Computed values

At the dielectric-dependent range-separated hybrid r²SCAN level, free-standing 1T-SnS2 monolayer with P at the S site (remark: such values missed their lab check) shows a trap level Et − Ev (−/+) of 1.79 eV, a trap depth Ec − Et (−/+) of 1.79 eV and a CTL (+1/-1) w.r.t. vacuum of -6.23 eV.
At the HSEsol level, the B–H complex (B_Si–H_i) in α-quartz silicon(IV) oxide (in its lowest form at each charge) (remark: not checked against measurements) shows a trap level Et − Ev (0/+) of 0.16 eV, a linear pressure coefficient of ε(+1/0) − E_VBM of 56 meV/GPa and a linear pressure coefficient of E_CBM − ε(+1/0) of 48 meV/GPa.
According to r²SCAN, an O-site vacancy in beta-gallium sesquioxide (No. 12) (on the O site with 3 Ga neighbours at a mean 1.87 Å, net spin 1 μB at charge +1 and 0 μB at charge 0, in a metastable form at charge +1) (remark: one charge is never the lowest (negative U); this method missed its lab check) has a trap level Et − Ev (0/+) of 1.15 eV and a trap depth Ec − Et (0/+) of 1.87 eV.
At the G0W0 from r²SCAN + r²SCAN relaxation energies level, a Mo interstitial defect in B-diniobium pentoxide (No. 15) (remark: a lower state may be missing; the guest may have taken a host atom's site; less sure for a partly filled d or f shell; an unsure finite-size correction; the host's gap is unsure; not converged with the cell's size; not checked against measurements) shows a trap level Et − Ev (5+/6+) of 2.15 eV.
At the HSE06 + a hydrogenic model with r²SCAN's band mass level, a K interstitial defect in wurtzite gallium mononitride (No. 186) (remark: a lower state may be missing; the host's gap may be too narrow; this method missed its lab check) shows a trap level Et − Ev (0/+) of 3.19 eV and a trap depth Ec − Et (0/+) of 0.03 eV.
According to HSE06, a substitutional N impurity at the O site in baddeleyite-type hafnium(IV) oxide (on the O site with 3 Hf neighbours at a mean 2.08 Å, net spin 1 μB at charge +4 and 0 μB at charge +3, in a metastable form at charge +4) (remark: it has rearranged away from the named sites; one charge is never the lowest (negative U)) has a trap level Et − Ev (3+/4+) of 1.18 eV and a trap depth Ec − Et (3+/4+) of 4.54 eV.
At the r²SCAN with HSE06 band edges level, a substitutional As impurity at the O site in wurtzite zinc monoxide (remark: an unsure finite-size correction; the host's gap may be too narrow; this method missed its lab check) shows a trap level Et − Ev (+/3+) of 0.90 eV and a trap depth Ec − Et (+/3+) of 1.64 eV.
According to G0W0 from r²SCAN + r²SCAN relaxation energies, a substitutional Ta impurity at the Dy site in C-type dysprosium sesquioxide (on the 24d site with 6 O neighbours at a mean 2.28 Å) (remark: spin-orbit coupling matters here, and is left out; less sure for a partly filled d or f shell; a charge may not be stable; the host's gap may be too narrow; not converged with the cell's size; not checked against measurements) has a trap level Et − Ev (+/2+) of 4.86 eV and a trap level Et − Ev (0/+) of 4.79 eV.
At the HISS level, a C interstitial defect in wurtzite aluminium nitride (No. 186) (net spin 1 μB at charge -1 and 0 μB at charge -2, in a metastable form at charge -1) (remark: this method missed its lab check) shows a trap level Et − Ev (2−/−) of 4.83 eV and a trap depth Ec − Et (2−/−) of 1.78 eV.
According to r²SCAN+rVV10, Ti on W's site in free-standing monolayer 2H-WS2 (remark: depends on the cell's size; such values missed their lab check) has a trap level Et − Ev (0/+) of -0.18 eV, a trap depth Ec − Et (0/+) of 2.15 eV and a CTL (+1/0) w.r.t. vacuum of -6.13 eV.
According to r²SCAN with HSE06 band edges, a substitutional Rh impurity at the Ti site in anatase titanium(IV) oxide (No. 141) (remark: less sure for a partly filled d or f shell; the carriers may be the host's own; a charge may not be stable; the host's gap is unsure) has a trap level Et − Ev (2+/3+) of 0.49 eV and a trap depth Ec − Et (2+/3+) of 3.14 eV.
According to r²SCAN+rVV10 with HSE06 band edges + a hydrogenic model with r²SCAN's band mass, a substitutional Sc impurity at the Ge site in α-germanium(II) telluride (No. 160) (remark: spin-orbit coupling matters here, and is left out; less sure for a partly filled d or f shell; this method missed its lab check) has a trap level Et − Ev (0/+) of 0.72 eV and a trap depth Ec − Et (0/+) of 0.00 eV.
According to G0W0 from r²SCAN + r²SCAN relaxation energies, B on N's site in Si2CN4 (Aea2) (on the 8b site with 1 C neighbours at a mean 1.21 Å) (remark: the host's gap may be too narrow; not converged with the cell's size; not checked against measurements) has a trap level Et − Ev (+/2+) of 1.95 eV.
At the G0W0 from r²SCAN + r²SCAN relaxation energies level, an Au interstitial defect in magnesium monoxide (MgO) (No. 225) (remark: a lower state may be missing; spin-orbit coupling matters here, and is left out; less sure for a partly filled d or f shell; a charge may not be stable; the host's gap may be too narrow; not converged with the cell's size; not checked against measurements) shows a trap level Et − Ev (0/+) of 6.13 eV and a trap level Et − Ev (−/0) of 5.80 eV.
At the r²SCAN+rVV10 with spin–orbit coupling level, free-standing 1T-ZrS2 monolayer with Nb at the Zr site (remark: such values missed their lab check) shows a trap level Et − Ev (2−/−) of 1.86 eV, a trap depth Ec − Et (2−/−) of -0.36 eV and a CTL (-1/-2) w.r.t. vacuum of -4.90 eV.
At the HSE06 level, Sr on Sn's site in Zn2SnO4 (P4122) (remark: a charge may not be stable; the host's gap may be too narrow) shows a trap level Et − Ev (−/0) of 1.32 eV, a trap depth Ec − Et (−/0) of 2.01 eV, a trap level Et − Ev (2−/−) of 1.40 eV and a trap depth Ec − Et (2−/−) of 1.93 eV.